Q: What does transition-state theory with Eckart tunneling on CCSD(T)//ωB97X-D3(BJ) give for the reaction of TaClF4 with HCl to form TaCl2F3 and HF in the gas phase (remark: the same calculation in ωB97M-V missed its lab check on rates; its basis overbinds saddles with such heavy atoms, so the barrier is probably too low)?
A: The log10 of the rate constant in cm³ molecule⁻¹ s⁻¹ (100 °C, high-pressure limit) is -16.9, the log10 of the rate constant in cm³ molecule⁻¹ s⁻¹ (200 °C, high-pressure limit) is -16.2, the log10 of the rate constant in cm³ molecule⁻¹ s⁻¹ (300 °C, high-pressure limit) is -15.7 and the log10 of the rate constant in cm³ molecule⁻¹ s⁻¹ (400 °C, high-pressure limit) is -15.3.